DFT results

compound	space group	case	theory	conduction band minimum below the vacuum level [eV]
(100)-oriented HgLiFrSe₂ surface	I-4m2	8.8 Å film	HSE03	3.28